compound; space group; case; method; density of states within about 0.2 eV of the Fermi level [states/eV per atom]
La2PdAs2; No. 194; (0001)-plane biaxial strain: +1%; optB88-vdW; 0.184
Ge2Si5C; No. 156; pressure: 12 GPa; DFT (PBEsol); 0.153
Ag5SnSb; No. 123; using the Pt5SnSb cell parameters; r2SCAN meta-GGA; 0.256
TiNi6Ga; No. 123; -; r2SCAN meta-GGA; 0.765